Calculated properties

Compound	Symmetry	System	Method	Remark	Cell length c [Å]
MoNbCSi	No. 160	under 3 GPa	DFT (r2SCAN)	doubtful	19.24